Simulation summary

| compound | space group | method | formation energy from the elements [eV/atom] |
|---|---|---|---|
| BaMg2AgGe | I4mm | PET-MAD-S 1.6 (machine-learned potential) | -0.43 |
| Cs2RbKF4 | P2/m | r2SCAN | -2.86 |